First-principles data

- germanium (100)-(2×1) with a single hydrogen on each dimer atom, after 4.7 H per nm² are replaced by fluorine, in-plane supercell area: 1.28 nm2: HSE06//r2SCAN+rVV10 (remark: r2SCAN+rVV10 missed its lab check on level shifts) highest occupied state of the slab's upper half relative to the vacuum level -6.92 eV, LUMO level of the upper half of the slab relative to vacuum -5.20 eV
- bare GaAs(110) following fluorine adsorption, 5.9 × 10¹⁴ cm⁻² F added, in-plane supercell area: 1.35 nm2: HSE06//r2SCAN+rVV10 (remark: a rebuilt layer, which a real surface needn't reach; r2SCAN+rVV10 missed its lab check on level shifts) highest occupied state of the slab's upper half relative to the vacuum level -7.09 eV, LUMO level of the upper half of the slab relative to vacuum -5.26 eV
- initially bare rutile SnO2(110), after replacing 1.6 O per nm² by 2 F each, 1.29 nm² cell: HSE06//r2SCAN+rVV10 (remark: sensitive to the slab's thickness) highest occupied state of the slab's upper half relative to the vacuum level -9.34 eV, LUMO level of the upper half of the slab relative to vacuum -6.77 eV
- initially bare GaN(10-10), after adsorbing 4.1 HBr per nm², 0.99 nm² cell: HSE06//r2SCAN+rVV10 highest occupied state of the slab's upper half relative to the vacuum level -7.65 eV, LUMO level of the upper half of the slab relative to vacuum -3.66 eV
- AlN(0001) with three F for every four top Al atoms, after adsorption of 6.0 HF per nm², in-plane supercell area: 1.00 nm2: r2SCAN+rVV10 (remark: a rebuilt layer, which a real surface needn't reach; the polar slab has an unscreened field) highest occupied state of the slab's upper half relative to the vacuum level -7.18 eV, LUMO level of the upper half of the slab relative to vacuum -2.84 eV
- initially bare WO3(001) (monoclinic phase) + 1.8 HBr/nm² adsorbed, in-plane supercell area: 1.08 nm2: r2SCAN+rVV10 highest occupied state of the slab's upper half relative to the vacuum level -7.19 eV, LUMO level of the upper half of the slab relative to vacuum -6.33 eV
- fluorinated bixbyite Y2O3(111) (3.1 bridging F/nm²) after adsorption of 3.1 HF/nm², in-plane supercell area: 1.94 nm2: r2SCAN+rVV10 (remark: a rebuilt layer, which a real surface needn't reach) highest occupied state of the slab's upper half relative to the vacuum level -5.25 eV, LUMO level of the upper half of the slab relative to vacuum -1.05 eV
- pristine hexagonal-phase La2O3(0001) slab after HF adsorption at 11.6 per nm², in-plane supercell area: 1.20 nm2: HSE06//r2SCAN+rVV10 (remark: a rebuilt layer, which a real surface needn't reach) highest occupied state of the slab's upper half relative to the vacuum level -6.11 eV, LUMO level of the upper half of the slab relative to vacuum -1.06 eV
- initially bare ZrO2(-111) (monoclinic phase) + 3.0 HF/nm² adsorbed, in-plane supercell area: 1.33 nm2: HSE06//r2SCAN+rVV10 (remark: a rebuilt layer, which a real surface needn't reach) highest occupied state of the slab's upper half relative to the vacuum level -7.72 eV, LUMO level of the upper half of the slab relative to vacuum -2.15 eV
- pristine rutile GeO2(110), in-plane supercell area: 1.07 nm2: HSE06//r2SCAN+rVV10 (remark: sensitive to the slab's thickness) highest occupied state of the slab's upper half relative to the vacuum level -9.13 eV, LUMO level of the upper half of the slab relative to vacuum -5.65 eV
- diamond(111), with one H on each top C atom, after replacing 9.1 H per nm² by Cl, 0.88 nm² cell: HSE06//r2SCAN+rVV10 (remark: r2SCAN+rVV10 missed its lab check on level shifts) highest occupied state of the slab's upper half relative to the vacuum level -6.53 eV, LUMO level of the upper half of the slab relative to vacuum -1.37 eV
- clean adatom/rest-atom reconstructed Si(111)-(2×2) after uptake of 3.9 HCl/nm², in-plane supercell area: 1.53 nm2: r2SCAN+rVV10 (remark: a rebuilt layer, which a real surface needn't reach; this method missed its lab check on level shifts) highest occupied state of the slab's upper half relative to the vacuum level -5.46 eV, LUMO level of the upper half of the slab relative to vacuum -4.20 eV
- rearranged form of fluorinated α-Al2O3(1-102), with terminal F and bridging F, in-plane supercell area: 1.22 nm2: HSE06//r2SCAN+rVV10 highest occupied state of the slab's upper half relative to the vacuum level -9.41 eV, LUMO level of the upper half of the slab relative to vacuum -1.86 eV
- HCl-covered Cu2O(111) (14.5 HCl/nm², initially bare), in-plane supercell area: 1.24 nm2: r2SCAN+rVV10 (remark: a rebuilt layer, which a real surface needn't reach) highest occupied state of the slab's upper half relative to the vacuum level -5.59 eV, LUMO level of the upper half of the slab relative to vacuum -4.34 eV
- a-Si3N4 with mixed NH2/NH termination (restructured, HCl uptake of 3.4 molecules nm⁻²), in-plane supercell area: 1.16 nm2: HSE06//r2SCAN+rVV10 (remark: a rebuilt layer, which a real surface needn't reach; one patch of a glass that a learned potential made; the starting surface has a lower form) highest occupied state of the slab's upper half relative to the vacuum level -7.08 eV, LUMO level of the upper half of the slab relative to vacuum -1.76 eV
- SrO-terminated (001) surface of tetragonal SrTiO3, bare before adsorbing 2.5 HF per nm², in-plane supercell area: 1.21 nm2: r2SCAN+rVV10 highest occupied state of the slab's upper half relative to the vacuum level -5.67 eV, LUMO level of the upper half of the slab relative to vacuum -3.07 eV
- α-quartz SiO2(10-10) with 7.6 vicinal silanols per nm², after adsorbing 0.8 HF per nm², in-plane supercell area: 1.31 nm2: r2SCAN+rVV10 highest occupied state of the slab's upper half relative to the vacuum level -8.35 eV, LUMO level of the upper half of the slab relative to vacuum -1.56 eV
- fluorinated anatase TiO2 (001) surface (4.7 terminal F/nm²) with 4.7 HF/nm² adsorbed, in-plane supercell area: 1.28 nm2: HSE06//r2SCAN+rVV10 (remark: a rebuilt layer, which a real surface needn't reach) highest occupied state of the slab's upper half relative to the vacuum level -8.89 eV, LUMO level of the upper half of the slab relative to vacuum -5.05 eV
- α-MoO3(010) (initially bare) after replacement of 0.8 O/nm² with 2 Cl per O, in-plane supercell area: 1.29 nm2: r2SCAN+rVV10 (remark: a rebuilt layer, which a real surface needn't reach; the slab may be too thin) highest occupied state of the slab's upper half relative to the vacuum level -8.72 eV, LUMO level of the upper half of the slab relative to vacuum -6.23 eV